ilmenite CdSnO3 was studied in LDA (remark: without LO-TO splitting), where its top optical phonon equals 612 cm-1. Within EAM (force field), PtNiCu2 (I-4m2, No. 119) is found to have a lowest optical phonon at the zone centre (negative if imaginary) of 143.9 cm⁻¹.